Compound & Symmetry & System & Functional & Density of states within about 0.2 eV of the Fermi level [states/eV per atom] & Spin polarisation near the Fermi level [%] & Largest spin moment on one atom [μB] \\
\hline
NiPdFeMn & P4mm, No. 99 & (110) slab, 7.6 Å film & r²SCAN & 0.546 & -44.85 & 4.183 \\